Simulation summary

[r2SCAN+rVV10] C2Cl2HfSc2 in R-3m: net magnetic moment = 0.00 μB/atom
[r2SCAN] Ge2LuY2 in P4/mbm: formation energy = -0.89 eV/atom
[r2SCAN] As3KMn2Zn2 in P4mm: net magnetic moment = 0.00 μB/atom
[r2SCAN+rVV10] Tl2Hg3S4 in C2/c: calculated least direct gap = 1.41 eV
[r2SCAN] SrMnCmO4 in I4mm: calculated band gap = 0.00 eV
[r2SCAN] Hf5O13Sc2 in P1: bulk modulus = 224 GPa
[r2SCAN+rVV10] Rb4Cu4Br7Cl4 in P4/mmm, no spin: density = 4.25 g/cm³, cohesive energy = 3.08 eV/atom, states at Fermi level = 0.318 per eV per atom
[r2SCAN] Eu2RhSi3 in C2221: net magnetic moment = 0.00 μB/atom
[r2SCAN+U] Cl6MnTl2 in I-4: density = 4.42 g/cm³, energy above competing phases = 65 meV/atom
[r2SCAN+U] lithium nickel dioxide (LiNiO2) in I41/a: volume = 8.4 Å³/atom
[r2SCAN] Na5Cd4Pb11 in P4/mmm: net magnetic moment = 0.00 μB/atom
[HSE06] zirconium(III) iodide (ZrI3) in P-62c: calculated least direct gap = 1.37 eV